We ran r2SCAN on HSE06 geometries on a complex of substitutional Se and substitutional N in c-silicon (charge 0, spin 1/2, about C3v symmetry, nucleus: Si with 4 Si at 2.36 Å, 5.88 Å from the atom with the most spin, mean of 6 alike) (remark: the cell is far too small for this state; sensitive to the k-mesh) and found that its Voronoi spin population of the atom is 0.007 electrons.